{"compound": "rhombohedral CuMnTeS", "space_group": "R3m, rhombohedral", "method": "r2SCAN meta-GGA", "sizes of spin moments (with spin-orbit coupling, Mn) [μB]": 4.10}
{"compound": "tetragonal SnGeVO6", "space_group": "P42nm, tetragonal", "method": "r2SCAN+U", "field gradient Vzz (Sn) [×10²¹ V/m²]": 5.91, "field gradient's asymmetry (Sn)": 0.04, "field gradient Vzz (Ge) [×10²¹ V/m²]": 2.56, "field gradient's asymmetry (Ge)": 0.17, "quadrupole coupling size (Ge) [MHz]": 12.1, "highest NQR line (Ge) [MHz]": 2.02}